DFT results

formula, symmetry, system, method, remark, result
HfZr2Ag, -, "(110) slab, about 9 Å thick, with Ti for the outermost Zr", PBEsol+DMFT, -, calculated band-gap energy 0.00 eV
Zr3Ta2AlC2, P3m1, "zinc at the aluminum position, 1 in 4", PET-MAD-S 1.6 (machine-learned potential), -, substitution energy E_sub 0.68 eV
HfZr3C4, R-3m, "P substituting for C (next to 6 Zr), 1 in 16", r²SCAN, -, substitution energy E_sub 0.17 eV
Sr3Ca5Ni2S12, R32, -, HSE, -, reciprocal of the direction-averaged inverse hole effective mass 0.617 m₀; mixing energy relative to Ca4NiS6 and Sr4NiS6 in the R-3c structure -1.382 meV/atom
Sc4AgZn2Al, R-3m, "(10-10) surface, 6.8 Å film", r²SCAN, -, WF 3.45 eV
Mg2TaAlB8, P6/mmm, "neutral aluminum vacancy defect, 48-atom cell", LDA, -, D(E) averaged from about 0.4 eV below to about 0.4 eV above E_F 0.204 states/eV per atom
Ca2Cu4Si3P, P4mm, "neutral copper vacancy defect (next to 2 P and 2 Si), 30-atom cell", HSE, -, D(E) averaged from about 0.4 eV below to about 0.4 eV above E_F 0.221 states/eV per atom
wurtzite-derived magnesium germanium nitride, -, -, r²SCAN, -, conduction-band effective mass 0.26 m₀
Sr5Sn2, C2/c, "(001) facet, 12.6 Å film", r²SCAN, -, surface energy per unit area 0.65 J m-2
Y4N2S2Se, C2/m, "(010) surface, 7.6 Å film", r²SCAN, -, surface energy per unit area 1.20 J m-2
Ga4Al3P4As3, Cm, -, r2SCAN+rVV10+SOC, -, calculated widest gap in the density of states around E_F 1.681 eV; calculated energy separation between the highest filled and lowest empty states 1.681 eV
Ba3Ni2O6, I4/mmm, "(101) facet, 11.4 Å film", GGA-PBEsol, doubtful, WF 4.05 eV
SC16 gallium monoarsenide, Pa-3, "selenium at the arsenic position, 1 in 16", GGA-PBEsol, -, substitution energy E_sub -0.01 eV
Mg3In2Ga, Cmmm, "(010) facet, 6.8 Å film", LDA, -, D(E) averaged from about 0.2 eV below to about 0.2 eV above E_F 0.535 states/eV per atom
Ti4NbCN4, I4/mmm, -, r²SCAN, -, cell volume per atom 9.9 A^3/atom
Pt7Al, Fm-3m, "neutral platinum vacancy defect (next to 2 Al and 10 Pt), 32-atom cell", r²SCAN, -, mean outward relaxation of the nearest neighbours around the defect -0.071 Å; greatest distance moved by any host atom 0.087 Å